[DFT-PBEsol] monoclinic Rb₂AsSiH (No. 11): transverse speed of sound in a polycrystal = 1.616 km/s, elastic Debye temperature = 179.9 K